Computed values

* V$_{4}$InGaC$_{2}$ (P-6m2), (11-20)-oriented surface, film 4.4 angstroms in thickness: r2SCAN (remark: doubtful) density of states within about 0.2 eV of the Fermi level 0.414 states/eV per atom
* ZrV$_{2}$Te$_{6}$ (C2/m): MS0 density of states within about 0.2 eV of the Fermi level 0.396 states/eV per atom, spin polarisation near the Fermi level 29.48 %, largest spin moment on one atom 1.713 μB
* Ba9Ga4 (I4/m), (101) surface, 10.4 Å film: HISS density of states within about 0.2 eV of the Fermi level 0.696 states/eV per atom
* Nb$_{2}$Ni$_{3}$Si Laves phase, (10-10)-oriented surface, film 8.3 angstroms in thickness: r2SCAN density of states within about 0.2 eV of the Fermi level 1.203 states/eV per atom
* Rh$_{4}$Co (C2/m), (100)-oriented surface, film 11.4 angstroms in thickness: PBEsol density of states within about 0.2 eV of the Fermi level 1.560 states/eV per atom, spin polarisation near the Fermi level -8.85 %, largest spin moment on one atom 1.767 μB
* Y$_{2}$Ni$_{3}$Cu (P6$_{3}$/mmc), (10-10)-oriented surface, film 13.2 angstroms in thickness: N12 density of states within about 0.2 eV of the Fermi level 0.650 states/eV per atom
* Pt$_{4}$CuGa (C2/m), (100)-oriented surface, film 5.5 angstroms in thickness: r²SCAN+SOC density of states within about 0.2 eV of the Fermi level 0.880 states/eV per atom
* Li$_{2}$CdGe (Fm-3m), (110)-oriented surface, film 4.5 angstroms in thickness: LDA density of states within about 0.2 eV of the Fermi level 0.322 states/eV per atom
* CoPt$_{2}$Ni$_{2}$ (R3m), (11-20)-oriented surface, film 9.2 angstroms in thickness: r2SCAN density of states within about 0.2 eV of the Fermi level 0.917 states/eV per atom, spin polarisation near the Fermi level -43.76 %, largest spin moment on one atom 2.197 μB
* Ag$_{5}$Cu$_{2}$ (C2/m), (100)-oriented surface, film 4.7 angstroms in thickness: LDA density of states within about 0.2 eV of the Fermi level 0.269 states/eV per atom
* Ta3Si (I-4), (100) surface, 10.2 Å film: r²SCAN+SOC density of states within about 0.2 eV of the Fermi level 0.689 states/eV per atom
* SrMgPdSi$_{2}$ (I-4m2), (100)-oriented surface, film 8.5 angstroms in thickness: HSE06 (remark: doubtful) density of states within about 0.2 eV of the Fermi level 0.337 states/eV per atom